With HSE06, we obtain for a Si dangling bond (backed by three C) near the interface of SiO2 on the polar faces of 4H-SiC (model 3) (0.6 Å into the 4H-SiC from interface 1, the Si face, (0001), of 4H-SiC against SiO2, total charge +1, reaction: Si-H → bare Si + H in a nearby bond) (remark: one path at one site in one model; the bonds that change differ from those named; this method missed its lab check) an energy of the transition state relative to the neutral passivated site alone and a hole at the valence edge of 4H-SiC of 1.98 eV and an energy of the final state relative to the neutral passivated site alone and a hole at the valence edge of 4H-SiC of 1.00 eV.